Computed values

PET-MAD, anharmonic (SCPH), on a structure that the potential relaxed and DFT didn't predicts that hexagonal CsAlF₄ [P6̄2m] (temperature: 300) has a lowest static frequency in the superlattice at 300 K by SCPH in a learned potential of 32 cm⁻¹, a static frequency of the softest mode that doubles the cell at 300 K by SCPH in a learned potential of 32 cm⁻¹, an anharmonicity σ at 300 K by SCPH in a learned potential of 0.25, a vibrational free energy at 300 K by SCPH in a learned potential of 15.1 meV per atom and a temperature from which it is stable by SCPH in a learned potential of 0.0 K. r2SCAN meta-GGA predicts that ZrGa₂ [Imma] has a phonon-limited resistivity at 300 K of 20.1 μΩ cm. r2SCAN meta-GGA predicts that Sc₆Ir₇Al₁₆ [Fm3̄m] has an energy of formation of -0.95 eV/atom. r2SCAN meta-GGA predicts that LaZnPO [R3̄m] has an energy of formation of -2.09 eV/atom. r2SCAN+rVV10 predicts that U3ZrSb5 [P63/mcm] has a volume of 26.0 Å³/atom. r2SCAN+rVV10 predicts that Br₄Cl₃F [Amm2] has a calculated Kane energy of the transition across the least direct gap of 0.01 eV. r2SCAN+rVV10 predicts that ZrTiAs [I4/mmm] has a net moment of 0.00 μB/atom. r2SCAN meta-GGA gives Li₄SrPt [P6/mmm] a volume of 20.4 Å³/atom. r2SCAN meta-GGA gives SrAu₂Si₂ [P4/nmm] a net moment of 0.00 μB/atom. r2SCAN meta-GGA predicts that Sc₂CoSi [Fm3̄m] has a net moment of 0.00 μB/atom. r2SCAN meta-GGA gives CaAl₂B₆ [Pbam] a width of the hyperbolic range of photon energy of 0.13 eV, a chroma C* of 12, a lightness L* of 72, a redness a* of 6, a yellowness b* of 11 and a least plasma energy over polarisations of 2.47 eV. HSE06 hybrid DFT predicts that SnAs₂O₆ [P3̄1m] has a calculated least direct gap of 3.36 eV, a density of 5.43 g/cm³ and an energy above competing phases of 163 meV/atom.